Computed values

Calculations on Ga3AlO6 (space group Cm, no. 8) (-1.5% (010) biaxial strain) with PET-OMAD-S (machine-learned potential) yield a V/N of 10.1 A^3/atom.
With PBE+D3, we obtain for Zn2STe (space group P-4m2, no. 115) a Hill shear modulus of 26.88 GPa, a Hill-averaged Young's modulus of 70.18 GPa, a stiffness matrix element C11 of 104.7 GPa, a stiffness matrix element C12 of 27.89 GPa and a stiffness matrix element C13 of 49.04 GPa.
Calculations on LaNiIn2 (space group Cmmm, no. 65) with PBEsol yield an electronic density of states near the Fermi level (within about 0.2 eV) of 0.716 states/eV per atom.
Calculations on SiSn (space group Cm) (-1% biaxial strain in the (001) plane) with GFN1-xTB (tight binding) yield a V/N of 26.7 A^3/atom.
Calculations on L10 TiGa (space group P4/mmm) (+0.8% biaxial strain in the (001) plane) with PBEsol yield a V/N of 15.2 A^3/atom.
With SevenNet-0 (machine-learned potential), we obtain for CoAg2Cu (space group Pmm2, no. 25) a V/N of 15.0 A^3/atom.
Calculations on In2AlP3 (space group P3m1) (+0.8% uniaxial strain along [0001]) with GLLB-SC yield a directionally averaged hole effective mass (harmonic mean) of 0.252 mₑ.
With SevenNet-l3i5 (machine-learned potential), we obtain for an atomically thin sheet of In2TeSe (uniaxial strain of +2% in the sheet plane, transverse to the shortest primitive vector) (remark: without LO-TO splitting) an ω_max(Γ) of 192 cm⁻¹.
Calculations on AgLiTa2O6 (space group Cmmm, no. 65) (with the lattice vectors of NaLiTa2O6) with HSE06@PBE yield a calculated energy gap of 3.53 eV.
With PBEsol, we obtain for Ce3ZrO8 (space group C2/m, no. 12) (-0.75% (100) biaxial strain) a strain energy of 1.159 meV atom⁻¹ and an average in-plane stress (tensile positive) of -2.025 GPa.
Calculations on LuGa2AlO6 (space group R3, no. 146) with LDA yield a directionally averaged hole effective mass (harmonic mean) of 1.992 mₑ.
With PBE, we obtain for LiCuMn2O4 (space group P-1) (-2.4% biaxial strain in the (001) plane) a longest Cu–neighbour distance in the first coordination sphere of 1.822 Å and a lattice strain perpendicular to the (001) planes of 0.792 %.
With LDA, we obtain for ZnGe2Sn3O6 (space group P4mm) a V/N of 15.3 A^3/atom.
Calculations on MgCdZn2O4 (space group Cm, no. 8) with PBE yield a cell length a of 12.30 Å, a lattice constant b of 3.371 Å, a unit-cell parameter c of 5.872 Å, a mass density of 5.128 g/cc, a mean NN distance of 2.019 Å and a lattice angle β of the conventional cell of 118.2 deg.
With WC, we obtain for BaSrTi2O6 (space group Cm, no. 8) (remark: doubtful: it includes the strain energy of another functional's geometry) a formation energy per atom of -3.23 eV per atom.
With PBEsol+D3, we obtain for Cu5ClBr4 (space group I4/mmm, no. 139) a stiffness matrix element C33 of 122.5 GPa, a stiffness matrix element C44 of 15.01 GPa, a Voigt-Reuss-Hill Poisson ratio ν_VRH of 0.372, a polycrystalline longitudinal sound velocity of 4.040 km/s, a vt (polycrystal) of 1.826 km/s and an elastic Debye temperature θD of 235.3 K.
Calculations on NaNbN2 (space group R-3m) (+2% uniaxial strain along [1-100]) with r2SCAN yield a V/N of 12.0 A^3/atom.
With PBE, we obtain for MgLa2WO6 (space group R-3) (+3.6% biaxial strain in the (11-20) plane) an electronic density of states near the Fermi level (within about 0.2 eV) of 0.668 states/eV per atom, a strain energy of 21.34 meV atom⁻¹ and an average in-plane stress (tensile positive) of 6.577 GPa.
Calculations on Pb2ZrNbO6 (space group R3m, no. 160) with PBE (remark: doubtful: it includes the strain energy of another functional's geometry) yield an E − E(Fm-3m) of -11.57 meV atom⁻¹.
Calculations on an atomically thin sheet of AsI3 (under an in-plane biaxial strain of +0.5%) with PBEsol yield a mean NN distance of 2.847 Å, a thickness between the outermost atoms of 3.314 Å, a distance from arsenic to the closest atom in its first coordination shell of 2.847 Å and a longest As–neighbour distance in the first coordination sphere of 2.847 Å.
As measured, unstrained LiCl (Fm-3m) has an electronic permittivity of 2.8 (square of refractive index) and a refractive index of 1.662 (at 589 nm, 298 K). With PBEsol, we obtain for rock-salt LiCl (space group Fm-3m) (+1.6% uniaxial strain along [001], other dimensions held) a lowest ω_opt(Γ) (< 0 if imaginary) of 171.9 cm⁻¹, an average high-frequency dielectric constant of 3.059, a static refractive index n(0) averaged over directions of 1.749 and a birefringence n∥ − n⊥ relative to the optic axis of 0.003.
Calculations on FeAl (space group Pm-3m) (+2.4% biaxial strain in the (001) plane) with LDA (remark: without LO-TO splitting) yield an ω_max(Γ) of 356 cm⁻¹.
Calculations on MnCr2O4 (space group I4_1md, no. 109) with PBEsol yield a formation energy per atom of -1.88 eV per atom.
Calculations on CuIn5Se8 (space group F-43m) with optB88-vdW yield a formation energy per atom of -0.49 eV per atom.